Simulation summary

formula; space group; functional; result
monoclinic Mn₃In₂Br₈; C2/m, #12; r2SCAN+U+rVV10; "mean Bader charge on manganese atoms 1.36 e; mean Bader charge on indium atoms 0.76 e; mean Bader charge on bromine atoms -0.70 e"
Ba4GeAt4; C2/m; r2SCAN+rVV10; "mean Bader charge on barium atoms 1.32 e; mean Bader charge on germanium atoms -2.16 e; mean Bader charge on astatine atoms -0.77 e"
monoclinic barium bismuth oxyborate (BaBiBO₄); P2₁/m, #11; r²SCAN; "mean Bader charge on barium atoms 1.61 e; mean Bader charge on bismuth atoms 1.86 e; mean Bader charge on boron atoms 2.41 e; mean Bader charge on oxygen atoms -1.47 e"
hexagonal lithium iodide (LiI); P6₃mc, #186; r2SCAN+rVV10; "mean Bader charge on lithium atoms 0.89 e; mean Bader charge on iodine atoms -0.89 e"
monoclinic YCoSi₂; P2₁/m, #11; r²SCAN; "mean Bader charge on yttrium atoms 1.66 e; mean Bader charge on cobalt atoms -0.84 e; mean Bader charge on silicon atoms -0.41 e"
triclinic Ta₇Nb₂Pd; P1̄, #2; r²SCAN; "mean Bader charge on tantalum atoms 0.10 e; mean Bader charge on niobium atoms 0.17 e; mean Bader charge on palladium atoms -1.07 e"
orthorhombic NpRu₂RhB₂; Cmmm, #65; r²SCAN; "mean Bader charge on neptunium atoms 1.31 e; mean Bader charge on ruthenium atoms -0.25 e; mean Bader charge on rhodium atoms -0.38 e; mean Bader charge on boron atoms -0.21 e"
rhombohedral Ca₃Pd₄; R3̄, #148; r²SCAN; "mean Bader charge on calcium atoms 1.34 e; mean Bader charge on palladium atoms -1.01 e"
LiGeNbO5; Pnma; r²SCAN; "mean Bader charge on lithium atoms 0.91 e; mean Bader charge on germanium atoms 2.52 e; mean Bader charge on niobium atoms 2.89 e; mean Bader charge on oxygen atoms -1.27 e"
tetragonal ScNi₂Cu₄; I4/mmm, #139; r²SCAN; "mean Bader charge on scandium atoms 1.63 e; mean Bader charge on nickel atoms -0.19 e; mean Bader charge on copper atoms -0.31 e"
NiAgAu2; P4/mmm; r²SCAN; "mean Bader charge on nickel atoms 0.37 e; mean Bader charge on silver atoms 0.21 e; mean Bader charge on gold atoms -0.29 e"
tetragonal MgFeCoP₂; I4̄m2, #119; r²SCAN; "mean Bader charge on magnesium atoms 1.67 e; mean Bader charge on iron atoms 0.05 e; mean Bader charge on cobalt atoms -0.12 e; mean Bader charge on phosphorus atoms -0.80 e"